Simulation summary

When an excess electron self-trapped as a small polaron in monoclinic ZnAgPO₄ in P2₁ is calculated with DFT-r2SCAN (remark: no self-trapped carrier was found), the trapping energy is 0.00 eV.